{"compound": "reaction AlH3(N(CH3)3)* → AlH2(N(CH3)3)* + H* on Al-terminated Al3Ta(110) precovered with 7.2 CH3 per nm²", "system": "A = 1.4 nm²", "method": "RPBE//rev-vdW-DF2", "remark": "the layer has a lower arrangement that the search missed; only an estimate, as no saddle converged; the clean surface's value is doubtful", "energy of the transition state less that on the clean surface, both relative to the gas [eV]": 1.19}
{"compound": "Zn and Si co-doped wurtzite AlN (16.7% and 16.7% of cation sites, respectively)", "system": "film orientation (0001), -3% biaxial strain, single quasi-random Al₃₂Zn₈Si₈N₄₈ supercell, lowest unconstrained path located for switching 48 formula units", "method": "HSE06 on r2SCAN+rVV10 geometries", "remark": "not checked against measurements", "switching barrier [meV per formula unit]": 94.0}
{"compound": "AlH₂(CH₃)(ads) → AlH(CH₃)(ads) + H(ads) on RuAl(110) with mixed Al/Ru termination", "method": "RPBE//rev-vdW-DF2", "remark": "a bond is so stretched that an adsorbate may be little more than its pieces; the top lies below the separated reactants or products", "activation barrier from the adsorbed reactant [eV]": 0.03}
{"compound": "monoclinic HfO₂", "space_group": "P2₁/c", "system": "Lu(Hf)–Nb(Hf) center, charge -1, spin 1/2, about C1 symmetry, nucleus: O with 1 Nb at 2.02 Å and 2 Hf at 2.07 to 2.12 Å, 2.02 Å from the atom with the most spin", "method": "HSE06 hybrid DFT", "principal ¹⁷O hyperfine value (smallest in size) [MHz]": -3.75, "principal ¹⁷O hyperfine value (middle in size) [MHz]": 6.23, "principal ¹⁷O hyperfine value (largest in size) [MHz]": 8.60, "core-polarization part of the isotropic ¹⁷O hyperfine coupling [MHz]": 0.89}
{"compound": "amorphous In-Zn oxide (In:Zn = 1:3)", "system": "O atom (bonded to 3 In; 3.06 Å from the defect) at an O vacancy with one H 2.4 Å away (charge -1; as H on metal; the missing O was bonded to 1 In and 3 Zn; the metals nearest to the vacant site are In at 1.7 Å, Zn at 1.8 Å, Zn at 2.0 Å, Zn at 2.3 Å and In at 3.3 Å)", "method": "HSE06 on r2SCAN geometries", "remark": "such values missed their lab check; a learned potential made the glass; it may ionize in a larger cell; metals trap two of the electrons, and in HSE06 such forms are almost never as stable as charge +1", "quadrupole coupling C_Q of ¹⁷O [MHz]": 5.01}
{"compound": "Si(100)-(2×1) slab with one NH₂ at the same end of every dimer in a row and one H at the opposite end", "system": "C atom (in C2H4; bonded to 2 H and C, and to Si of the surface; one of 2 alike) of reacted C2H4 (inserted into a surface Si-Si bond), at a coverage of 0.85/nm²", "method": "PBEsol ΔSCF on r2SCAN+rVV10 geometries", "remark": "not checked against measurements; other products may be lower", "core-level C 1s binding-energy shift (relative to C bonded to 2 H and C in gaseous C2H4) [eV]": -2.53}
{"compound": "subsurface Cl interstitial at the Si-terminated NbSi₂(10-12) surface", "system": "areal chlorine concentration 1.0 nm⁻², lowest-energy configuration with the atom in the first 2.15 Å below the surface", "method": "rev-vdW-DF2", "remark": "a host atom moved far off its site; metastable, as a structure with a displaced host atom lies over 1 eV lower", "largest displacement of a host atom [Å]": 1.32, "strain energy of the host lattice [eV]": 4.95}
{"compound": "surface reaction Co(CH₂CHCH₂)(CO)₃(ads) → Co(CH₂CHCH)(CO)₃(ads) + H(ads) on CoSi(100) (Co/Si termination, Co precoverage 20.5 nm⁻²)", "system": "A = 1.56 nm²", "method": "harmonic transition-state theory on RPBE//rev-vdW-DF2", "remark": "may include the slab's own magnetism; an adsorbed state may be short-lived; it may split as it lands; DFT didn't follow the whole path; may be too fast, as any rise to the separated fragments isn't counted", "log10 of the forward rate constant in s⁻¹ (200 °C)": 3.8, "log10 of the forward rate constant in s⁻¹ (300 °C)": 5.5, "log10 of the forward rate constant in s⁻¹ (400 °C)": 6.7}
{"compound": "C_O defect near the interface between amorphous HfO₂ and the amorphous InGaZnO₄ beneath it", "system": "3.1 Å deep in a-InGaZnO₄, measured from interface 1", "method": "r2SCAN meta-GGA", "remark": "one site in one model; shallow levels aren't counted; includes a wider rearrangement of the stack", "stable charge across the gap of amorphous InGaZnO4 [e]": 6}
{"compound": "reaction Hf(N(CH3)2)3(NH3)(Cp)* → Hf(N(CH3)2)2(NH3)(Cp)* + N(CH3)2* on Hf/N-terminated HfN(100)", "method": "rev-vdW-DF2", "Hf-N distance in the transition state (breaking bond) [Å]": 3.86, "magnitude of the transition state's imaginary frequency (rigid slab) [cm-1]": 131, "net Bader charge on the adsorbate in the transition state [e]": -1.18, "zero-point correction to the forward barrier [eV]": -0.16}
{"compound": "amorphous Ga-Zn mixed oxide with a molar Ga-to-Zn ratio of 1:2", "system": "48 Zn atoms, undefected host, quenched structure no. 7", "method": "r2SCAN meta-GGA", "remark": "not checked against measurements; a learned potential made the glass", "mean initial-state Zn 1s binding-energy shift (of the 45 bonded to 4 O, relative to the mean of all) [eV]": -0.03}
{"compound": "OH-terminated α-cristobalite SiO₂(101) with 4.9 OH nm⁻² as single silanols", "system": "reaction O-SiH2Me* + H2O → O-SiHMe(OH)* + H2 (co-reactant's ligand exchange; following O-H* + SiH3Me → O-SiH2Me* + H2; the grafted Si is bonded to one O of the surface), simulation cell of area 1.63 nm²", "method": "transition-state theory on RPBE//r2SCAN+rVV10", "remark": "r2SCAN+rVV10 missed its lab check on barriers", "log10 of the rate of crossing the barrier in s⁻¹ (from the gas at 1 Torr, per free site, 100 °C)": -15.0, "log10 of the rate of crossing the barrier in s⁻¹ (from the gas at 1 Torr, per free site, 200 °C)": -11.9, "log10 of the rate of crossing the barrier in s⁻¹ (from the gas at 1 Torr, per free site, 300 °C)": -9.9, "log10 of the rate of crossing the barrier in s⁻¹ (from the gas at 1 Torr, per free site, 400 °C)": -8.4, "log10 of the rate constant of crossing the barrier in s⁻¹ (from the adsorbed state, 100 °C)": -7.5, "log10 of the rate constant of crossing the barrier in s⁻¹ (from the adsorbed state, 200 °C)": -3.9}
{"compound": "gas-phase dissociative ionization e⁻ + MnCp(CO)(N2) → MnCp(N2)⁺ + CO + 2 e⁻", "method": "B2GP-PLYP-D3(BJ)//ωB97X-D3(BJ)", "remark": "not checked against measurements; a ground state's spin is unsure; spin-contaminated", "thermochemical threshold energy at 0 K [eV]": 6.64}
{"compound": "amorphous In-Zn mixed oxide with a molar In-to-Zn ratio of 1:2", "system": "O atom (bonded to 2 In and 2 Zn at 1.97 to 2.27 Å), undefected host, quenched structure no. 3", "method": "r2SCAN meta-GGA", "remark": "such values missed their lab check; a learned potential made the glass; the sign means little, as η is near 1", "quadrupole coupling C_Q of ¹⁷O [MHz]": 2.19, "field-gradient asymmetry η": 0.92}
{"compound": "Cu/Cu(111), single adatom at a B-type step with alternating Cu and Sb edge atoms", "method": "DFT (PBEsol)", "remark": "the same calculation in r2SCAN+rVV10 missed its lab check on barriers; the adatom is metastable, as it's lower once it enters or rearranges the surface; it may sink or react before it hops; the added element's arrangement is assumed", "barrier for descending the step by a hop, from its upper edge [eV]": 0.946, "Ehrlich-Schwoebel barrier by a hop (descent saddle less terrace saddle) [eV]": 0.861}
{"compound": "amorphous In-Ga-Zn-O (In:Ga:Zn = 1:2:1)", "system": "O atom (bonded to 3 In and 1 Ga; 3.65 Å from the defect) at interstitial H (charge -1; as a hydroxyl; nearest metals In at 2.7 Å, In at 2.9 Å, Ga at 3.1 Å, Ga at 3.2 Å and In at 3.2 Å)", "method": "r2SCAN meta-GGA", "remark": "such values missed their lab check; a learned potential made the glass; metals trap two of the electrons, and in HSE06 such forms are almost never as stable as charge +1; includes a lasting rearrangement of the glass", "quadrupole coupling C_Q of ¹⁷O [MHz]": -4.27, "field-gradient asymmetry η": 0.78}
{"compound": "SrO-terminated (001) surface of tetragonal SrTiO₃, bare before adsorbing 2.5 HCl per nm²", "system": "cell area 1.21 nm²", "method": "rev-vdW-DF2//r2SCAN+rVV10", "shift of the vacuum level from the unmodified surface (against the potential deep in the slab) [eV]": 2.71}
{"compound": "isolated W adatom at the B-type step (triangular microfacet) on Ir(111)", "method": "transition-state theory on r2SCAN+rVV10", "remark": "this method missed its lab check on barriers; the search for paths was incomplete; the adatom is metastable, as it's lower once it enters or rearranges the surface; a saddle lies slightly off the traced path", "rate per path of hopping on the terrace (25 °C) [s⁻¹]": 18, "rate per path of hopping on the terrace (100 °C) [s⁻¹]": 3300, "rate per path of hopping on the terrace (250 °C) [s⁻¹]": 1.2e+06, "rate per path of hopping on the terrace (400 °C) [s⁻¹]": 3.2e+07}
{"compound": "short-circuited Mo(110)/Hf₀.₅Zr₀.₅O₂(001)/Mo(110) capacitor with a polar Pca2_1 film", "system": "8 cation planes thick, ordered alloy, bcc Mo strained to fit the film, abrupt single-domain model, polarization counted from cubic fluorite, with Hf in place of all the outermost cations at its top interface, polarized toward the top interface, at the interface that the polarization points toward", "method": "r2SCAN+rVV10", "remark": "not checked against measurements", "distance from the film's outermost cations to the electrode's first plane [Å]": 2.56, "buckling of the electrode's first plane [Å]": 0.37, "Bader charge of the nearer half of the electrode [e/nm²]": 0.24, "mean Bader charge of the film's outermost O [e]": -1.26, "greatest height of the film's O beyond its outermost cations [Å]": 1.10}
{"compound": "amorphous In-Ga-Zn-O (In:Ga:Zn = 5:1:3)", "system": "In atom (with a share of the trapped electrons; neighbours O at 2.16, 2.18, 2.23 and 2.28 Å; nearest metal Ga at 2.86 Å; 2.08 Å from the defect) at an O vacancy holding one H (charge -1; as H on metal; the missing O was bonded to 2 In, 1 Ga and 1 Zn; nearest metals Ga at 1.8 Å, In at 2.1 Å, In at 2.2 Å, Zn at 2.2 Å and In at 3.5 Å)", "method": "HSE06 ΔSCF on r2SCAN geometries", "remark": "not checked against measurements; a learned potential made the glass; it may ionize in a larger cell; metals trap two of the electrons, and in HSE06 such forms are almost never as stable as charge +1; without the cell's charged background, about 0.2 eV higher per unit of positive charge", "core-level In 3d binding-energy shift (relative to its element's mean in the defect-free film) [eV]": -0.64}
{"compound": "lutetium-doped HfO₂ in the polar Pca2_1 phase, Lu on 6.25% of cation sites with compensating V_O on 1.56% of O sites", "system": "(111) thin film, in-plane biaxial strain +2%, one Hf₃₀Lu₂O₆₃ quasirandom supercell, homogeneous ferroelectric switching along the polar/spacer layer-exchange path", "method": "DFT-LDA", "remark": "not checked against measurements", "energy of the reversed state relative to the start, with the dopants left in place [meV per formula unit]": 8.9, "spontaneous polarization (half the charge switched along c) [μC/cm²]": 46.8}
{"compound": "breaking of the silicon-silicon bond in SiF₃-Si(SiH₃)₃ (a molecular model of silicon) by the OH⁻ ion in water", "system": "with 3 extra explicit water molecules and 1 M etchant, via an associative route", "method": "ωB97M-V/C-PCM//B3LYP-D4", "remark": "this method missed its lab check; the change with temperature is unreliable", "log10 of the Eyring rate per bond in s⁻¹ (80 °C, 1 mol/L of etchant)": 6.0}
{"compound": "Si(001)/SiO₂/HfO₂ stack", "system": "added N atom (bonded to 2 H at 1.00 to 1.01 Å and 1 Si at 1.71 Å; 0.3 Å into the amorphous SiO2 from the Si/SiO2 interface at the channel's upper face) at a Si dangling bond (backed by two Si and one O) with added NH2 (charge 0; 0.2 Å into the amorphous SiO2 from the Si/SiO2 interface at the channel's upper face) in a stack", "method": "r2SCAN ΔSCF on HSE06 geometries", "remark": "atoms' shifts narrowly missed their lab check; one small model of the interface", "core-level N 1s binding energy (from the valence band maximum of Si, calibrated to one measured line) [eV]": 397.74}
{"compound": "clean Au(111)", "system": "ordered monolayer of the thiol C11H22S (R-SH → RS* + ½ H2, R = undec-10-enyl)", "method": "rev-vdW-DF2", "remark": "not checked against measurements; without the metal adatoms that real thiolates bind; without the herringbone reconstruction; a small difference, which magnifies errors", "reaction energy per added molecule (on going from 3.92 to 4.58 per nm², negative if favourable) [eV]": -1.4, "reaction energy per added molecule (on going from 4.58 to 5.49 per nm², negative if favourable) [eV]": -0.5}
{"compound": "N_O defect near the interface between amorphous Al₂O₃ and the amorphous InGaZnO₄ beneath it", "system": "6.6 Å deep in a-InGaZnO₄, measured from interface 2", "method": "HSE06 hybrid DFT", "remark": "one site in one model; shallow levels aren't counted; includes a wider rearrangement of the stack; a more oxidized form may be more stable", "stable charge with the Fermi level at the VBM of amorphous InGaZnO4 [e]": 5, "stable charge with the Fermi level at the CBM of amorphous InGaZnO4 [e]": -1}
{"compound": "gaseous PdCl", "system": "name: palladium monochloride", "method": "binary-encounter-Bethe (BEB) theory on G0W0 levels//ωB97X-D3(BJ)", "remark": "not checked against measurements", "electron-impact ionization rate coefficient (Maxwellian electrons, kT = 2 eV) [m³/s]": 4e-16, "electron-impact ionization rate coefficient (Maxwellian electrons, kT = 3 eV) [m³/s]": 3e-15, "electron-impact ionization rate coefficient (Maxwellian electrons, kT = 5 eV) [m³/s]": 1.8e-14, "electron-impact ionization rate coefficient (Maxwellian electrons, kT = 10 eV) [m³/s]": 8.1e-14}
{"compound": "Al₃Ru₂", "space_group": "I4/mmm", "system": "vacancy-mediated migration of gold, initial Au substitution on the Al sublattice with an Al vacancy, most stable pair places Au on a Ru site, chemical-potential bounds set by the pure elements or zero vacancy formation energy, no other compounds considered", "method": "RPBE on r2SCAN geometries", "remark": "the same calculation in r2SCAN missed its lab check; an upper bound; diffusion in real samples may be far faster", "activation energy of diffusion with equilibrium vacancies (Ru-rich) [eV]": 2.49, "activation energy of diffusion with equilibrium vacancies (Al-rich) [eV]": 3.62}
{"compound": "VCl₄ + SiH(CH₃)₃ → VHCl₃ + SiCl(CH₃)₃ (gas-phase ligand exchange)", "method": "CCSD(T)//ωB97X-D3(BJ)", "remark": "not checked against measurements", "reaction enthalpy at 298 K [kJ/mol]": 18.9}
{"compound": "SiH3N(CH3)2 adsorbed on Si-terminated CoSi2(111) precovered with 4.0 (Cp) per nm²", "system": "1.49 nm² cell", "method": "optB88-vdW//rev-vdW-DF2", "remark": "the same calculation in rev-vdW-DF2 missed its lab check on clean surfaces; an adsorbed state may be short-lived; the layer has a lower arrangement that the search missed", "adsorption energy (negative if bound) [eV]": -0.69}
{"compound": "single Co adatom on 1 ML pseudomorphic Ir/Rh(111)", "method": "r2SCAN+rVV10", "remark": "this method missed its lab check on metal adatoms; the program warned about an electronic state; the slab's magnetism may be an artefact; the added element's arrangement is assumed", "adsorption energy from the free atom (negative if bound) [eV]": -4.083}
{"compound": "Ge(111), with one H on each top Ge atom", "system": "etch step (*Ge)GeCl3 + HF(g) → *GeH + GeCl3F(g) (HF breaking the last Ge-Ge back bond), 1.25 nm² cell", "method": "HSE06-D3(BJ)//r2SCAN+rVV10 with a ωB97M-V cluster correction", "remark": "not checked against measurements", "adsorption energy before reaction (negative if bound) [eV]": -0.22, "reaction energy (from the separated reactants to the separated products) [eV]": 0.61, "reaction energy (from the separated reactants to the adsorbed products, before desorption) [eV]": 0.28, "desorption energy of the gaseous product [eV]": 0.33}
{"compound": "isolated Cu adatom at the A-type step (square microfacet) of Mg(0001)", "method": "transition-state theory on PBEsol with r2SCAN+rVV10's prefactor", "remark": "the same calculation in r2SCAN+rVV10 missed its lab check on barriers; the adatom is metastable, as it's lower once it enters or rearranges the surface; the prefactor is assumed, and may be tenfold off; only a scale, as the barrier is under 3 kT", "rate per path of descending the step by exchange (25 °C) [s⁻¹]": 3.7e+11, "rate per path of descending the step by exchange (100 °C) [s⁻¹]": 4.7e+11, "rate per path of descending the step by exchange (250 °C) [s⁻¹]": 6.1e+11, "rate per path of descending the step by exchange (400 °C) [s⁻¹]": 7.1e+11}